RhC6N6H3 (space group P-31m), +1.2% biaxial strain in the (0001) plane
functional: DFT-PBEsol
electron effective mass: 2.07 m_e

CaMgO₂ (space group Pmmn)
functional: DFT-PBEsol
electron effective mass: 0.37 m_e

C₇H₃ClN₂O₂ (space group P-1), P = 6 GPa
functional: DFT (LDA)
electron effective mass: 3.59 m_e

CaAgTeF (space group P4/nmm), +1% uniaxial strain along [001], other dimensions held
functional: TASK
electron effective mass: 0.37 m_e

Hf4ZrS6Se4 (space group P3m1)
functional: HLE16
electron effective mass: 0.77 m_e

Sr3CaHg4O8 (space group Pm)
functional: DFT-PBEsol
electron effective mass: 0.34 m_e

Mo4S6TeSe (space group Pm)
functional: rev-vdW-DF2
electron effective mass: 0.64 m_e

CaAgTeI (space group R-3m)
functional: r²SCAN+D3(BJ)
electron effective mass: 0.31 m_e

monoclinic InTaO₄, -3% [100] uniaxial strain
functional: vdW-DF2
electron effective mass: 1.04 m_e

GaAl4P4As (space group R3m)
functional: DFT-PBEsol
electron effective mass: 0.32 m_e

Li₂TlAsS₄ (space group I-42m), +1.5% biaxial strain parallel to (100), zero out-of-plane strain
functional: SCAN
electron effective mass: 0.87 m_e

C5H7N11O6 (space group P-1)
functional: vdW-DF-cx
electron effective mass: 4.79 m_e

Ag₃LaGa₂O₆ (space group C2/m), +2% [100] uniaxial strain
functional: DFT (r2SCAN)
electron effective mass: 0.40 m_e

ordered Sn₀.₅Ge₀.₅Se (space group Pm), +0.75% [010] uniaxial strain
functional: r²SCAN+rVV10
remark: doubtful
electron effective mass: 0.32 m_e

NaAu3ZrTe4 (space group P-42m), -2.4% biaxial strain in the (100) plane
functional: DFT-PBEsol
electron effective mass: 0.32 m_e

ordered K₀.₂₅Cs₀.₇₅I (space group Cmmm)
functional: DFT (LDA)
electron effective mass: 0.30 m_e

CsZnCoH₆ (space group P312), P = 3 GPa
functional: vdW-DF3-opt1
electron effective mass: 0.83 m_e

X2-Y2SiO5 (space group C2/c), +1% biaxial strain in the (010) plane
functional: DFT (r2SCAN)
electron effective mass: 0.59 m_e

In₂Al₂B₃N₇ (space group Imm2)
functional: TASK
electron effective mass: 0.36 m_e

C2H8ClN5O (space group P-1), -4.5% uniaxial strain along [001]
functional: optB86b-vdW
remark: doubtful
electron effective mass: 3.93 m_e

CH₄N₂Se (space group P-42₁m)
functional: DFT (LDA)
electron effective mass: 1.73 m_e

Pb₂CdS₂Se (space group Imm2), +2.25% shear, axes [001] and [100]
functional: TASK
remark: doubtful
electron effective mass: 0.26 m_e

KAg2AsCl6 (space group R-3)
functional: DFT-PBEsol
electron effective mass: 0.93 m_e

ZnTiBr6 (space group Fm-3m)
functional: PBEsol+U
electron effective mass: 0.37 m_e

In₂Ga₅P₇ (space group R3m), +4.5% uniaxial deformation along [0001], cell otherwise fixed
functional: DFT-PBEsol
electron effective mass: 0.06 m_e

Kr (space group Fm-3m), P = 1 GPa
functional: rVV10
electron effective mass: 0.39 m_e
experiment: Kr (solid, Fm-3m) at ambient pressure: electron mass = 0.5 m_e (from Wannier series of methyl iodide impurity, impurity absorption spectra)

PtF4 (space group I41md), +0.75% uniaxial strain along [110]
functional: BEEF-vdW
remark: doubtful: the cell may not be fully relaxed
electron effective mass: 4.23 m_e

Sr3SnHf2O9 (space group P4/mmm), at 1.5 GPa
functional: DFT (r2SCAN)
electron effective mass: 0.44 m_e

C₂H₆Hg₂O₆S₂ (space group C2/c), P = 4.5 GPa
functional: r²SCAN+D4
electron effective mass: 0.67 m_e

Sr₂NbIrO₆ (space group Fm-3m)
functional: hybrid DFT (HSE06)
remark: doubtful
electron effective mass: 0.37 m_e

tetragonal scheelite BiVO₄
functional: DFT-PBEsol
electron effective mass: 1.05 m_e

InAlO₃ (space group R3c)
functional: DFT-PBEsol
electron effective mass: 0.28 m_e